Computed values

formula; space group; case; functional; result
Th3As; Pbcm; -; r²SCAN; K_0 64 GPa
LiCu3O4; P2/m; -; r²SCAN; "mass density 5.35 g/cm³; E_compound − E_competing phases 25 meV per atom; cohesion energy 4.08 eV/atom; electronic density of states at the Fermi level N(E_F) 0.26 per eV per atom"
CuGaSi2As4(211) slab; I-42m; -; r²SCAN; surface energy per unit area 0.78 J/m²
ordered Cs0.5Na0.5AlTeS; C2/m; -; r2SCAN+rVV10; "mass density 3.56 g/cm³; E_compound − E_competing phases 74 meV per atom; cohesion energy 3.71 eV/atom"
Hg3CrO5; P3; -; r²SCAN; "shear modulus 14 GPa; E 37 GPa"
BaMg2O3; Immm; -; r²SCAN; "mass density 4.90 g/cm³; E_compound − E_competing phases 46 meV per atom; cohesion energy 5.19 eV/atom"
ZrSiS4; C2/m; -; r²SCAN; ΔE_f -1.22 eV/atom
Cd5Be2O7; C2; -; r²SCAN; atomic volume 12.7 Å^3/atom
LaCu5Sn; Pnma; -; r²SCAN; "mass density 8.48 g/cm³; E_compound − E_competing phases 30 meV per atom; cohesion energy 4.07 eV/atom; electronic density of states at the Fermi level N(E_F) 0.28 per eV per atom"
Ti6Rh3Pd4GeAs6; R3; -; r²SCAN; K_0 140 GPa
Sc2B3C; Cmcm; (010) surface; r²SCAN; workfunction 4.55 eV
Ca7FeHf6N14; P-1; neutral N vacancy defect, N-rich regime; r²SCAN; E_f 0.81 eV
Rb3ScBr6; P2_1/c; -; r2SCAN+rVV10; K_0 17 GPa
KSc3SnS6; P2_1/m; -; r2SCAN+rVV10; K_0 55 GPa
MgPdAu6; Fmmm; -; r²SCAN; "mass density 15.98 g/cm³; E_compound − E_competing phases 20 meV per atom; cohesion energy 3.52 eV/atom; electronic density of states at the Fermi level N(E_F) 0.30 per eV per atom"
Hf2GeAsS4(0001) slab; P-3m1; -; r²SCAN; surface energy per unit area 0.03 J/m²